Crystal, System, Functional, Remark, Result
the gas-phase protolysis TaF4I + HI → TaF3I2 + HF, -, transition-state theory with Eckart tunneling on CCSD(T)//ωB97X-D3(BJ), "the same calculation in ωB97M-V missed its lab check on rates; its basis overbinds saddles with such heavy atoms, so the barrier is probably too low", log10 of the high-pressure-limit rate constant (cm³ molecule⁻¹ s⁻¹) at 100 °C -18.9; log10 of the high-pressure-limit rate constant (cm³ molecule⁻¹ s⁻¹) at 200 °C -17.8; log10 of the high-pressure-limit rate constant (cm³ molecule⁻¹ s⁻¹) at 300 °C -17.1; log10 of the high-pressure-limit rate constant (cm³ molecule⁻¹ s⁻¹) at 400 °C -16.5
the gas-phase protolysis W(CH3)4(OH)2 + H2O → W(CH3)3(OH)3 + CH4, -, transition-state theory with Eckart tunneling on r2SCAN-D4//ωB97X-D3(BJ), the same calculation in ωB97M-V missed its lab check on rates, log10 of the high-pressure-limit rate constant (cm³ molecule⁻¹ s⁻¹) at 100 °C -20.0; log10 of the high-pressure-limit rate constant (cm³ molecule⁻¹ s⁻¹) at 200 °C -18.8; log10 of the high-pressure-limit rate constant (cm³ molecule⁻¹ s⁻¹) at 300 °C -18.0; log10 of the high-pressure-limit rate constant (cm³ molecule⁻¹ s⁻¹) at 400 °C -17.4
gas-phase protolysis Pt(MeCp)(CH3)F2 + HF → Pt(MeCp)F3 + CH4, -, transition-state theory with Eckart tunneling on PW6B95-D3(BJ)//ωB97X-D3(BJ), the same calculation in ωB97M-V missed its lab check on rates, log10 of the high-pressure-limit rate constant (cm³ molecule⁻¹ s⁻¹) at 100 °C -35.5; log10 of the high-pressure-limit rate constant (cm³ molecule⁻¹ s⁻¹) at 200 °C -30.8; log10 of the high-pressure-limit rate constant (cm³ molecule⁻¹ s⁻¹) at 300 °C -27.7; log10 of the high-pressure-limit rate constant (cm³ molecule⁻¹ s⁻¹) at 400 °C -25.4
gas-phase protolysis Co(EtCp)2 + HCOOH → Co(EtCp)(HCOO) + EtCpH, EtCpH: 1-ethylcyclopentadiene, transition-state theory with Eckart tunneling on PBE0-D3(BJ)//ωB97X-D3(BJ), "the same calculation in ωB97M-V missed its lab check on rates; needs a change of spin, so may be far slower; another path, which needs no crossing of spins, may set the rate", log₁₀(k∞/cm³ molecule⁻¹ s⁻¹) at 100 °C for the quartet pathway -18.2; log₁₀(k∞/cm³ molecule⁻¹ s⁻¹) at 200 °C for the quartet pathway -17.4; log₁₀(k∞/cm³ molecule⁻¹ s⁻¹) at 300 °C for the quartet pathway -16.8; log₁₀(k∞/cm³ molecule⁻¹ s⁻¹) at 400 °C for the quartet pathway -16.4
the gas-phase ligand exchange Al(CH3CH(CH3)O)(CH3)2 + SiCl(CH3)3 → Al(CH3CH(CH3)O)(CH3)Cl + Si(CH3)4, -, transition-state theory with Eckart tunneling on PBE0-D3(BJ)//ωB97X-D3(BJ), not checked against measurements, log10 of the high-pressure-limit rate constant (cm³ molecule⁻¹ s⁻¹) at 100 °C -28.3; log10 of the high-pressure-limit rate constant (cm³ molecule⁻¹ s⁻¹) at 200 °C -25.8; log10 of the high-pressure-limit rate constant (cm³ molecule⁻¹ s⁻¹) at 300 °C -24.1; log10 of the high-pressure-limit rate constant (cm³ molecule⁻¹ s⁻¹) at 400 °C -23.0
gas-phase silylation Mo(CH2CHCH2)Cp(CO)2 + SiH2Cl2 → Mo(SiHCl2)Cp(CO)2 + CH3CHCH2, -, transition-state theory with Eckart tunneling on r2SCAN-D4//ωB97X-D3(BJ), "not checked against measurements; part of the path wasn't followed, so the barrier may be higher", log10 of the high-pressure-limit rate constant (cm³ molecule⁻¹ s⁻¹) at 100 °C -27.3; log10 of the high-pressure-limit rate constant (cm³ molecule⁻¹ s⁻¹) at 200 °C -24.6; log10 of the high-pressure-limit rate constant (cm³ molecule⁻¹ s⁻¹) at 300 °C -22.9; log10 of the high-pressure-limit rate constant (cm³ molecule⁻¹ s⁻¹) at 400 °C -21.6
gas-phase reaction Si(CH3)3(N(CH3)2) + SiCl(OSiH3)3 → SiCl(CH3)3 + Si(OSiH3)3(N(CH3)2), second reactant: a molecular model of a chloride; surface modeled: silica, transition-state theory with Eckart tunneling on ωB97M-V//ωB97X-D3(BJ), "not checked against measurements; part of the path wasn't followed, so the barrier may be higher", log10 of the high-pressure-limit rate constant (cm³ molecule⁻¹ s⁻¹) at 100 °C -31.7; log10 of the high-pressure-limit rate constant (cm³ molecule⁻¹ s⁻¹) at 200 °C -28.9; log10 of the high-pressure-limit rate constant (cm³ molecule⁻¹ s⁻¹) at 300 °C -27.0; log10 of the high-pressure-limit rate constant (cm³ molecule⁻¹ s⁻¹) at 400 °C -25.6
the gas-phase protolysis Ta(OH)2Cl3 + H2O → Ta(OH)3Cl2 + HCl, -, transition-state theory with Eckart tunneling on PBE0-D3(BJ)//ωB97X-D3(BJ), the same calculation in ωB97M-V missed its lab check on rates, log10 of the high-pressure-limit rate constant (cm³ molecule⁻¹ s⁻¹) at 100 °C -14.2; log10 of the high-pressure-limit rate constant (cm³ molecule⁻¹ s⁻¹) at 200 °C -14.1; log10 of the high-pressure-limit rate constant (cm³ molecule⁻¹ s⁻¹) at 300 °C -14.0; log10 of the high-pressure-limit rate constant (cm³ molecule⁻¹ s⁻¹) at 400 °C -13.8
gas-phase protolysis Pt(CH2CHCH2)2 + CH3C(O)OH → Pt(CH2CHCH2)(CH3C(O)O) + CH3CHCH2, -, transition-state theory with Eckart tunneling on PBE0-D3(BJ)//ωB97X-D3(BJ), "the same calculation in ωB97M-V missed its lab check on rates; part of the path wasn't followed, so the barrier may be higher", log10 of the high-pressure-limit rate constant (cm³ molecule⁻¹ s⁻¹) at 100 °C -20.8; log10 of the high-pressure-limit rate constant (cm³ molecule⁻¹ s⁻¹) at 200 °C -19.6; log10 of the high-pressure-limit rate constant (cm³ molecule⁻¹ s⁻¹) at 300 °C -18.8; log10 of the high-pressure-limit rate constant (cm³ molecule⁻¹ s⁻¹) at 400 °C -18.2
gas-phase protolysis Ni(EtCp)2 + HI → Ni(EtCp)I + EtCpH, EtCpH: 1-ethylcyclopentadiene, transition-state theory with Eckart tunneling on r2SCAN-D4//ωB97X-D3(BJ), the same calculation in ωB97M-V missed its lab check on rates, log10 of the high-pressure-limit rate constant (cm³ molecule⁻¹ s⁻¹) at 100 °C -17.3; log10 of the high-pressure-limit rate constant (cm³ molecule⁻¹ s⁻¹) at 200 °C -16.7; log10 of the high-pressure-limit rate constant (cm³ molecule⁻¹ s⁻¹) at 300 °C -16.2; log10 of the high-pressure-limit rate constant (cm³ molecule⁻¹ s⁻¹) at 400 °C -15.8
gas-phase protolysis MoHCp2F + HF → MoCp2F2 + H2, -, transition-state theory with Eckart tunneling on r2SCAN-D4//ωB97X-D3(BJ), the same calculation in ωB97M-V missed its lab check on rates, log10 of the high-pressure-limit rate constant (cm³ molecule⁻¹ s⁻¹) at 100 °C -35.0; log10 of the high-pressure-limit rate constant (cm³ molecule⁻¹ s⁻¹) at 200 °C -30.3; log10 of the high-pressure-limit rate constant (cm³ molecule⁻¹ s⁻¹) at 300 °C -27.1; log10 of the high-pressure-limit rate constant (cm³ molecule⁻¹ s⁻¹) at 400 °C -24.9
gas-phase protolysis Rh(EtCp)(cod) + CH3OH → Rh(CH3O)(cod) + EtCpH, "EtCpH: 1-ethylcyclopentadiene, cod: 1,5-cyclooctadiene", transition-state theory with Eckart tunneling on PW6B95-D3(BJ)//ωB97X-D3(BJ), the same calculation in ωB97M-V missed its lab check on rates, log10 of the high-pressure-limit rate constant (cm³ molecule⁻¹ s⁻¹) at 100 °C -31.1; log10 of the high-pressure-limit rate constant (cm³ molecule⁻¹ s⁻¹) at 200 °C -27.4; log10 of the high-pressure-limit rate constant (cm³ molecule⁻¹ s⁻¹) at 300 °C -25.2; log10 of the high-pressure-limit rate constant (cm³ molecule⁻¹ s⁻¹) at 400 °C -23.6
gas-phase oxidative addition CuCp + SiH4 → CuH(SiH3)Cp, -, transition-state theory with Eckart tunneling on ωB97M-V//ωB97X-D3(BJ), "this method missed its lab check on rates; part of the path wasn't followed, so the barrier may be higher; needs a change of spin, so may be far slower; may be far slower at low pressure; a path in another spin may be far faster", "log10 k_HPL (triplet pathway, T = 100 °C, k in cm³/molecule/s) -39.5; log10 k_HPL (triplet pathway, T = 200 °C, k in cm³/molecule/s) -33.5; log10 k_HPL (triplet pathway, T = 300 °C, k in cm³/molecule/s) -29.6; log10 k_HPL (triplet pathway, T = 400 °C, k in cm³/molecule/s) -26.8"
gas-phase conversion of Mo(CH₂CHCH₂)₄ to Mo(CH₂CHCH₂)₃(CH₃O) via protonolysis by CH₃OH with release of CH₃CHCH₂, -, transition-state theory with Eckart tunneling on r2SCAN-D4//ωB97X-D3(BJ), the same calculation in ωB97M-V missed its lab check on rates, log10 of the high-pressure-limit rate constant (cm³ molecule⁻¹ s⁻¹) at 100 °C -19.9; log10 of the high-pressure-limit rate constant (cm³ molecule⁻¹ s⁻¹) at 200 °C -18.7; log10 of the high-pressure-limit rate constant (cm³ molecule⁻¹ s⁻¹) at 300 °C -17.9; log10 of the high-pressure-limit rate constant (cm³ molecule⁻¹ s⁻¹) at 400 °C -17.3
gas-phase ligand exchange Ir(acac)(cod) + TiCl4 → Ir(cod)Cl + Ti(acac)Cl3, "acac: acetylacetonate, cod: 1,5-cyclooctadiene", transition-state theory with Eckart tunneling on ωB97M-V//ωB97X-D3(BJ), "not checked against measurements; overstated, as the saddle lies below the reactants", log10 of the high-pressure-limit rate constant (cm³ molecule⁻¹ s⁻¹) at 100 °C -15.8; log10 of the high-pressure-limit rate constant (cm³ molecule⁻¹ s⁻¹) at 200 °C -15.8; log10 of the high-pressure-limit rate constant (cm³ molecule⁻¹ s⁻¹) at 300 °C -15.8; log10 of the high-pressure-limit rate constant (cm³ molecule⁻¹ s⁻¹) at 400 °C -15.8
gas-phase protolysis MnCp2 + PH3 → Mn(PH2)Cp + CpH, -, transition-state theory with Eckart tunneling on PW6B95-D3(BJ)//ωB97X-D3(BJ), the same calculation in ωB97M-V missed its lab check on rates; a ground state's spin is unsure, log10 of the high-pressure-limit rate constant (cm³ molecule⁻¹ s⁻¹) at 100 °C -26.8; log10 of the high-pressure-limit rate constant (cm³ molecule⁻¹ s⁻¹) at 200 °C -23.9; log10 of the high-pressure-limit rate constant (cm³ molecule⁻¹ s⁻¹) at 300 °C -22.0; log10 of the high-pressure-limit rate constant (cm³ molecule⁻¹ s⁻¹) at 400 °C -20.6
gas-phase conversion of ZnH(C₂H₅) to ZnH₂ via protonolysis by H₂ with release of C₂H₆, -, transition-state theory with Eckart tunneling on PBE0-D3(BJ)//ωB97X-D3(BJ), the same calculation in ωB97M-V missed its lab check on rates, log10 of the high-pressure-limit rate constant (cm³ molecule⁻¹ s⁻¹) at 100 °C -31.8; log10 of the high-pressure-limit rate constant (cm³ molecule⁻¹ s⁻¹) at 200 °C -27.7; log10 of the high-pressure-limit rate constant (cm³ molecule⁻¹ s⁻¹) at 300 °C -25.0; log10 of the high-pressure-limit rate constant (cm³ molecule⁻¹ s⁻¹) at 400 °C -23.0
gas-phase protolysis Ti(N(CH3)2)3Cp + HI → Ti(N(CH3)2)3I + CpH, -, transition-state theory with Eckart tunneling on ωB97M-V//ωB97X-D3(BJ), this method missed its lab check on rates; a far lower saddle may exist, log10 of the high-pressure-limit rate constant (cm³ molecule⁻¹ s⁻¹) at 100 °C -28.5; log10 of the high-pressure-limit rate constant (cm³ molecule⁻¹ s⁻¹) at 200 °C -25.5; log10 of the high-pressure-limit rate constant (cm³ molecule⁻¹ s⁻¹) at 300 °C -23.5; log10 of the high-pressure-limit rate constant (cm³ molecule⁻¹ s⁻¹) at 400 °C -22.0
gas-phase conversion of BBr₃ to BBr₂OCH₂CH₃ via protonolysis by CH₃CH₂OH with release of HBr, -, transition-state theory with Eckart tunneling on r2SCAN-D4//ωB97X-D3(BJ), the same calculation in ωB97M-V missed its lab check on rates, log10 of the high-pressure-limit rate constant (cm³ molecule⁻¹ s⁻¹) at 100 °C -13.8; log10 of the high-pressure-limit rate constant (cm³ molecule⁻¹ s⁻¹) at 200 °C -14.0; log10 of the high-pressure-limit rate constant (cm³ molecule⁻¹ s⁻¹) at 300 °C -14.1; log10 of the high-pressure-limit rate constant (cm³ molecule⁻¹ s⁻¹) at 400 °C -14.1
gas-phase conversion of Ga(CH₃)₃ to Ga(CH₃)₂Br via protonolysis by HBr with release of CH₄, -, transition-state theory with Eckart tunneling on r2SCAN-D4//ωB97X-D3(BJ), the same calculation in ωB97M-V missed its lab check on rates, log10 of the high-pressure-limit rate constant (cm³ molecule⁻¹ s⁻¹) at 100 °C -12.6; log10 of the high-pressure-limit rate constant (cm³ molecule⁻¹ s⁻¹) at 200 °C -12.6; log10 of the high-pressure-limit rate constant (cm³ molecule⁻¹ s⁻¹) at 300 °C -12.6; log10 of the high-pressure-limit rate constant (cm³ molecule⁻¹ s⁻¹) at 400 °C -12.6
gas-phase abstraction Mo((CH3)3CN)2Cl2 + CH3 → Mo((CH3)3CN)2Cl + CH3Cl, -, transition-state theory with Eckart tunneling on PW6B95-D3(BJ)//ωB97X-D3(BJ), not checked against measurements, log10 of the high-pressure-limit rate constant (cm³ molecule⁻¹ s⁻¹) at 100 °C -23.1; log10 of the high-pressure-limit rate constant (cm³ molecule⁻¹ s⁻¹) at 200 °C -21.0; log10 of the high-pressure-limit rate constant (cm³ molecule⁻¹ s⁻¹) at 300 °C -19.6; log10 of the high-pressure-limit rate constant (cm³ molecule⁻¹ s⁻¹) at 400 °C -18.5
gas-phase conversion of Nb(CH₃)₃Cl₂ to Nb(HCOO)(CH₃)₃Cl via protonolysis by HCOOH with release of HCl, -, transition-state theory with Eckart tunneling on PW6B95-D3(BJ)//ωB97X-D3(BJ), the same calculation in ωB97M-V missed its lab check on rates, log10 of the high-pressure-limit rate constant (cm³ molecule⁻¹ s⁻¹) at 100 °C -16.9; log10 of the high-pressure-limit rate constant (cm³ molecule⁻¹ s⁻¹) at 200 °C -16.5; log10 of the high-pressure-limit rate constant (cm³ molecule⁻¹ s⁻¹) at 300 °C -16.2; log10 of the high-pressure-limit rate constant (cm³ molecule⁻¹ s⁻¹) at 400 °C -15.9
RhF₆ + TiCl₄ → RhClF₅ + TiCl₃F (gas-phase ligand exchange), -, transition-state theory with Eckart tunneling on ωB97M-V//ωB97X-D3(BJ), "not checked against measurements; in ωB97M-V at 300 °C it's limited by collisions, so only an upper bound; overstated, as the saddle lies below the reactants; the pair may be trapped as a complex", log10 of the high-pressure-limit rate constant (cm³ molecule⁻¹ s⁻¹) at 100 °C -9.7; log10 of the high-pressure-limit rate constant (cm³ molecule⁻¹ s⁻¹) at 200 °C -9.6; log10 of the high-pressure-limit rate constant (cm³ molecule⁻¹ s⁻¹) at 300 °C -9.6; log10 of the high-pressure-limit rate constant (cm³ molecule⁻¹ s⁻¹) at 400 °C -9.5
gas-phase protolysis Sc(Me-amd)3 + H2O2 → Sc(Me-amd)2(OOH) + HMe-amd, "HMe-amd: N,N'-dimethylacetamidine, Me-amd: N,N'-dimethylacetamidinate", transition-state theory with Eckart tunneling on PW6B95-D3(BJ)//ωB97X-D3(BJ), "the same calculation in ωB97M-V missed its lab check on rates; overstated, as the saddle lies below the reactants", log10 of the high-pressure-limit rate constant (cm³ molecule⁻¹ s⁻¹) at 100 °C -9.5; log10 of the high-pressure-limit rate constant (cm³ molecule⁻¹ s⁻¹) at 200 °C -10.4; log10 of the high-pressure-limit rate constant (cm³ molecule⁻¹ s⁻¹) at 300 °C -11.2; log10 of the high-pressure-limit rate constant (cm³ molecule⁻¹ s⁻¹) at 400 °C -11.8